{"compound": "hydroxylated (101) face of α-cristobalite (SiO₂) bearing 4.9 Q³ silanols per nm²", "system": "etch step (*O)HfF3 + HF(g) + H2O(g) → *OH + HfF4(g) + H2O(g) (HF breaking the last Hf-O back bond, with H2O as the proton's relay; once the site has reacted with 2 HF; Hf in place of the reacting Si atom; the site also has a dative bond to *OH), 1.63 nm² cell", "method": "rev-vdW-DF2//r2SCAN+rVV10", "remark": "r2SCAN+rVV10 missed its lab check on barriers; a barrierless path may exist; a higher saddle may lie on the way; the reference surface relaxed to a lower form; the saddle covers only a later part of the step", "activation barrier (from the start of the path) [eV]": 0.57, "transition-state energy (relative to the separated reactants) [eV]": -0.80, "overall barrier (largest rise from any state to a later one, desorption included) [eV]": 2.05}
{"compound": "native copper oxide modeled as Cu₂O(100) with 5.6 bridging OH nm⁻²", "system": "reaction O-H* + AlMe3 → O-AlMe2* + CH4 (AlMe3 = trimethylaluminium), 1.43 nm² cell", "method": "r2SCAN+rVV10", "remark": "this method missed its lab check on barriers", "activation barrier (from the adsorbed state) [eV]": 0.52, "transition-state energy (relative to the separated reactants) [eV]": -0.91}
{"compound": "clean AlN(000-1)-2×2 with Al adatoms", "system": "reaction Ga(C2H5)3(g) → Ga(C2H5)2* + C2H5* (dissociative adsorption; Ga(C2H5)2 goes to the N rest atom and C2H5 to the Al adatom) at an adatom and the nearest rest atom (bare Al and bare N), 1.00 nm² cell", "method": "ωB97M-V//r2SCAN+rVV10", "remark": "r2SCAN+rVV10 missed its lab check on barriers", "activation barrier (from the adsorbed state) [eV]": 0.08, "transition-state energy (relative to the separated reactants) [eV]": -3.05, "reverse barrier [eV]": 1.13}
{"compound": "Si₀.₅Ge₀.₅(100) fully covered by OH–Si–Ge–H dimers, with the adsorbates on alternating sides of the row", "system": "etch step (*Ge)(*GeH)(*Si)Si(OH) + HF(g) → (*Ge)(*GeH)(*Si)SiF + H2O(g) (HF replacing OH), at the Si that starts bonded to O at 1.66, Si at 2.36, Ge at 2.40 and Ge at 2.47 Å, whose 1.66 Å bond breaks, 1.22 nm² cell", "method": "rev-vdW-DF2//r2SCAN+rVV10", "remark": "r2SCAN+rVV10 missed its lab check on barriers; one random arrangement of the alloy", "activation barrier (from the adsorbed state) [eV]": 1.05, "transition-state energy (relative to the separated reactants) [eV]": 0.38, "reverse barrier (from the adsorbed products) [eV]": 1.05}
{"compound": "stepped silicon (001)-(2×1) surface, nonrebonded SB edge structure, all other surface sites capped by H", "system": "reaction SiH3CH3(g) → SiH2CH3* + H* (dissociative adsorption) at two neighbouring atoms of a step's edge (bare Si and bare Si), 4.73 nm² cell", "method": "RPBE//r2SCAN+rVV10", "remark": "r2SCAN+rVV10 missed its lab check on barriers; a spin crossing wasn't calculated", "activation barrier (from the adsorbed state) [eV]": 0.13, "transition-state energy (relative to the separated reactants) [eV]": 0.42, "reverse barrier [eV]": 2.07, "overall barrier (largest rise from any state to a later one) [eV]": 0.42}
{"compound": "(101̄4) surface of NiCl₂", "system": "ligand transfer Cl* + HCOOH → HCOO* + HCl, which hands HCOO to a top Ni atom (originally bonded to 5 Cl), 1.44 nm² cell", "method": "r2SCAN+rVV10", "remark": "this method missed its lab check on barriers; a lower path may exist", "activation barrier (from the adsorbed state) [eV]": 1.11, "transition-state energy (relative to the separated reactants) [eV]": 0.09, "reverse barrier (from the adsorbed products) [eV]": 0.03, "overall barrier (largest rise from any state to a later one, desorption included) [eV]": 1.38}
{"compound": "bare Ir(111) surface", "system": "reaction C5H5* → C5H4* + H* (ligand's decomposition on a metal; following CpH → C5H5* + H), 1.02 nm² cell", "method": "r2SCAN+rVV10", "activation barrier [eV]": 1.20, "reverse barrier [eV]": 0.39}
{"compound": "amorphous Al₂O₃ surface bearing 7.2 OH groups per nm²", "system": "reaction O-H* + HfCp(OMe)3 → O-Hf(C5H5)(OMe)2* + MeOH (HfCp(OMe)3 = (cyclopentadienyl)trimethoxohafnium), 1.11 nm² cell", "method": "optB88-vdW//r2SCAN+rVV10", "remark": "r2SCAN+rVV10 missed its lab check on barriers; a lower path may exist; one patch of a glass that a learned potential made; the slab has a lower form", "activation barrier (from the adsorbed state) [eV]": 0.19, "transition-state energy (relative to the separated reactants) [eV]": -1.78}
{"compound": "Nb(110) with a terrace Cl density of 4.9 per nm²", "system": "etch step *NbOCl + *Cl → NbOCl2(g) (the Nb is an adatom, and takes Cl from the terrace), 1.23 nm² cell", "method": "RPBE//r2SCAN+rVV10", "remark": "not checked against measurements; the saddle may be that of another motion", "activation barrier [eV]": 0.58, "reverse barrier (from the adsorbed products) [eV]": 0.10}
{"compound": "β-phase Si₃N₄ (0001) surface functionalized with NH₂ at 6.0 groups/nm² and NH at 6.0 groups/nm²", "system": "etch step (*N)2(*NH)Si(CH3) + HF(g) + H2O(g) → (*N)2(*NH)SiF + CH4(g) + H2O(g) (HF replacing CH3, with H2O as the proton's relay), 1.50 nm² cell", "method": "HSE06-D3(BJ)//r2SCAN+rVV10", "remark": "r2SCAN+rVV10 missed its lab check on barriers", "activation barrier (from the adsorbed state) [eV]": 2.14, "transition-state energy (relative to the separated reactants) [eV]": 0.90, "reverse barrier (from an intermediate) [eV]": 3.11}
{"compound": "clean (110) surface of GaAs", "system": "reaction Bi (adatom) + As (top layer) → Bi (top layer) + As (adatom) (an adatom's exchange into the top layer), 1.35 nm² cell", "method": "HSE06-D3(BJ)//r2SCAN+rVV10", "remark": "not checked against measurements; a lower path may exist", "activation barrier [eV]": 1.57, "reverse barrier [eV]": 0.73}
{"compound": "otherwise hydrogen-terminated Ge(001) 2x1 surface", "system": "reaction H2O(g) → OH* + H* (dissociative adsorption) at the two atoms of one dimer (bare Ge and bare Ge), 2.56 nm² cell", "method": "rev-vdW-DF2//r2SCAN+rVV10", "remark": "r2SCAN+rVV10 missed its lab check on barriers", "activation barrier (from the adsorbed state) [eV]": 0.75, "transition-state energy (relative to the separated reactants) [eV]": 0.28, "reverse barrier [eV]": 1.29}
{"compound": "clean (1̄11) facet of m-HfO₂", "system": "ligand transfer O* + BF3 → O-BF2* + F*, which hands F to a top Hf atom (originally bonded to 6 O), 1.31 nm² cell", "method": "ωB97M-V//r2SCAN+rVV10", "remark": "not checked against measurements; a higher saddle may lie on the way; the saddle covers only a later part of the step", "activation barrier (from the adsorbed state) [eV]": 0.45, "transition-state energy (relative to the separated reactants) [eV]": -2.17}
{"compound": "amorphous Si2N2O with 1.7 NH2, 3.4 OH and 3.4 NH per nm²", "system": "reaction N-H* + PH3 → N-PH2* + H2, 1.18 nm² cell", "method": "HSE06-D3(BJ)//r2SCAN+rVV10", "remark": "r2SCAN+rVV10 missed its lab check on barriers; its edge-sharing tetrahedra may be unusually reactive; one patch of a glass that a learned potential made; the slab has a lower form", "activation barrier (from the adsorbed state) [eV]": 2.41, "transition-state energy (relative to the separated reactants) [eV]": 2.00}
{"compound": "clean (100) surface of TiN", "system": "reaction HfCp2Me2 → Hf(C5H5)2Me* + Me* (HfCp2Me2 = bis(cyclopentadienyl)dimethylhafnium), 1.16 nm² cell", "method": "rev-vdW-DF2//r2SCAN+rVV10", "remark": "r2SCAN+rVV10 missed its lab check on barriers", "activation barrier (from the adsorbed state) [eV]": 1.09, "transition-state energy (relative to the separated reactants) [eV]": 0.29}
{"compound": "hexagonal-phase La₂O₃(0001) hydroxylated to 10.0 OH groups/nm²", "system": "reaction O-H* + SiMe3(NMe2) → O-SiMe3* + HNMe2 (SiMe3(NMe2) = (dimethylamino)trimethylsilane), 1.20 nm² cell", "method": "ωB97M-V//r2SCAN+rVV10", "remark": "r2SCAN+rVV10 missed its lab check on barriers; the slab has a lower form; the surface has many forms, and lower ones may exist", "activation barrier (from the adsorbed state) [eV]": 1.09, "transition-state energy (relative to the separated reactants) [eV]": 0.30}